- diamond cubic Si (space group Fd-3m), defect pair of C at a substitutional site and the Co interstitial, charge 0, spin 1/2, about C2v symmetry, nucleus: Si with 4 Si at 2.33 to 2.40 Å and 1 Co at 2.34 Å, 2.34 Å from the atom with the most spin, mean of 2 alike: r2SCAN on HSE06 geometries Voronoi atomic spin population ρ 0.030 electrons
- monoclinic HfO2 (space group P21/c), defect pair of the H interstitial and the H interstitial, charge -1, spin 1/2, about Ci symmetry, nucleus: Hf with 2 H at 2.05 to 2.49 Å and 7 O at 2.07 to 2.28 Å, 2.05 Å from the atom with the most spin, mean of 2 alike: PBEsol on HSE06 geometries (remark: this charge is never the stable one) Voronoi atomic spin population ρ 0.118 electrons